First-principles data

According to CCSD(T)//ωB97X-D3(BJ), the gas-phase ion-pair formation e⁻ + HfCl4(CO) → HfCl3(CO)⁺ + Cl⁻ + e⁻ (remark: not checked against measurements) has a minimum energy thermochemically required for the reaction at 0 K of 8.28 eV.
According to B2GP-PLYP-D3(BJ)//ωB97X-D3(BJ), the gas-phase ion-pair formation e⁻ + Fe(CO)4(PF3) → Fe(CO)3(PF3)⁻ + CO⁺ + e⁻ (remark: not checked against measurements; the double hybrid and the other functionals disagree; spin-contaminated) has a minimum energy thermochemically required for the reaction at 0 K of 14.92 eV.
At the CCSD(T)//ωB97X-D3(BJ) level, the gas-phase dissociative electron attachment e⁻ + GaCl(NEt2) → GaCl⁻ + NEt2 (remark: not checked against measurements) shows a minimum energy thermochemically required for the reaction at 0 K of 0.72 eV.
At the B2GP-PLYP-D3(BJ)//ωB97X-D3(BJ) level, the gas-phase ion-pair formation e⁻ + Nb(tBu)Cl4 → Nb(tBu)Cl3⁺ + Cl⁻ + e⁻ (remark: not checked against measurements) shows a minimum energy thermochemically required for the reaction at 0 K of 6.45 eV.